Simulation summary

- MoI4 + SiCl4 → MoClI3 + SiCl3I (gas-phase ligand exchange): PW6B95-D3(BJ)//ωB97X-D3(BJ) (remark: not checked against measurements) heat of reaction ΔH at 298 K 29.6 kJ/mol
- gas-phase reaction Al(CH3CH(CH3)O)(CH3)2 + SiCl(OSiH3)3 → Al(CH3CH(CH3)O)(CH3)Cl + Si(CH3)(OSiH3)3, second reactant: a molecular model of a chloride; surface modeled: silica: PW6B95-D3(BJ)//ωB97X-D3(BJ) (remark: not checked against measurements; the pair has a much lower bound form, so the molecule may stay on the site instead) heat of reaction ΔH at 298 K -79.5 kJ/mol
- the gas-phase ligand exchange Hf(N(CH3)2)3Cp + AlCl3 → Hf(N(CH3)2)2CpCl + Al(N(CH3)2)Cl2: ωB97M-V//ωB97X-D3(BJ) (remark: not checked against measurements) heat of reaction ΔH at 298 K -63.8 kJ/mol, Gibbs free energy of reaction at 100 °C and 1 bar -65.3 kJ/mol, Gibbs free energy of reaction at 200 °C and 1 bar -65.9 kJ/mol, Gibbs free energy of reaction at 300 °C and 1 bar -66.5 kJ/mol, Gibbs free energy of reaction at 400 °C and 1 bar -67.1 kJ/mol
- RuClF4 + HCl → RuCl2F3 + HF (gas-phase protonolysis): CCSD(T)//ωB97X-D3(BJ) (remark: the same calculation in ωB97M-V missed its lab check on transition metals' reaction enthalpies) heat of reaction ΔH at 298 K -35.5 kJ/mol
- gas-phase reaction of PtCl2(CO)2 with Cl2 giving the oxidative-addition product PtCl4(CO)2: ωB97M-V//ωB97X-D3(BJ) (remark: this method missed its lab check on transition metals' reaction enthalpies; the path may end in a higher isomer of the product) heat of reaction ΔH at 298 K -16.3 kJ/mol, Gibbs free energy of reaction at 100 °C and 1 bar 45.9 kJ/mol, Gibbs free energy of reaction at 200 °C and 1 bar 62.9 kJ/mol, Gibbs free energy of reaction at 300 °C and 1 bar 79.8 kJ/mol, Gibbs free energy of reaction at 400 °C and 1 bar 96.5 kJ/mol
- gas-phase abstraction Ru(cod)(CO)3 + NH2 → Ru(cyclo[CH2CH2CHCHCH2CHCHCH])(CO)3 + NH3, cod: 1,5-cyclooctadiene: PBE0-D3(BJ)//ωB97X-D3(BJ) (remark: the same calculation in ωB97M-V missed its lab check on transition metals' reaction enthalpies) heat of reaction ΔH at 298 K -91.9 kJ/mol
- W(CH3)3F3 + Al(CH3)3 → W(CH3)4F2 + Al(CH3)2F (gas-phase ligand exchange): ωB97M-V//ωB97X-D3(BJ) (remark: not checked against measurements) heat of reaction ΔH at 298 K -47.7 kJ/mol, Gibbs free energy of reaction at 100 °C and 1 bar -46.3 kJ/mol, Gibbs free energy of reaction at 200 °C and 1 bar -46.1 kJ/mol, Gibbs free energy of reaction at 300 °C and 1 bar -46.0 kJ/mol, Gibbs free energy of reaction at 400 °C and 1 bar -45.8 kJ/mol
- gas-phase ligand exchange Cu(acac)2 + Si2H6 → CuH(acac) + CH3C(O)CHC(CH3)OSiH2SiH3, acac: acetylacetonate: r2SCAN-D4//ωB97X-D3(BJ) (remark: not checked against measurements) heat of reaction ΔH at 298 K 126.8 kJ/mol
- BCl2CH2CH3 + Zn(C2H5)2 → BCl(CH2CH3)2 + Zn(C2H5)Cl (gas-phase ligand exchange): CCSD(T)//ωB97X-D3(BJ) (remark: not checked against measurements) heat of reaction ΔH at 298 K -89.9 kJ/mol
- B(CH2CH3)2(CH3) + Zn(C2H5)2 → B(CH2CH3)3 + Zn(C2H5)(CH3) (gas-phase ligand exchange): ωB97M-V//ωB97X-D3(BJ) (remark: not checked against measurements) heat of reaction ΔH at 298 K -12.7 kJ/mol, Gibbs free energy of reaction at 100 °C and 1 bar -8.4 kJ/mol, Gibbs free energy of reaction at 200 °C and 1 bar -7.3 kJ/mol, Gibbs free energy of reaction at 300 °C and 1 bar -6.2 kJ/mol, Gibbs free energy of reaction at 400 °C and 1 bar -5.2 kJ/mol
- gas-phase abstraction Ru(EtCp)(dmpd) + F → Ru(cyclo[C(CH2CH2)CHCHCHCH])(dmpd) + HF, dmpd: 2,4-dimethylpentadienyl: ωB97M-V//ωB97X-D3(BJ) (remark: this method missed its lab check on transition metals' reaction enthalpies) heat of reaction ΔH at 298 K -90.4 kJ/mol, Gibbs free energy of reaction at 100 °C and 1 bar -94.7 kJ/mol, Gibbs free energy of reaction at 200 °C and 1 bar -96.1 kJ/mol, Gibbs free energy of reaction at 300 °C and 1 bar -97.6 kJ/mol, Gibbs free energy of reaction at 400 °C and 1 bar -99.1 kJ/mol
- Ga(C2H5)3 + HBr → Ga(C2H5)2Br + C2H6 (gas-phase protonolysis): r2SCAN-D4//ωB97X-D3(BJ) heat of reaction ΔH at 298 K -174.4 kJ/mol